Calculated properties

crystal; functional; remark; d_TS(Mo-C), breaking bond [Å]; TS imaginary mode frequency with a frozen slab (absolute value) [1/cm]; net Bader charge of the adsorbate at the transition state [e]
reaction MoCp(NO)* → Mo(NO)* + (Cp)* on Mo(111); rev-vdW-DF2; a reactant or product has no intact minimum; 3.14; 104; -1.71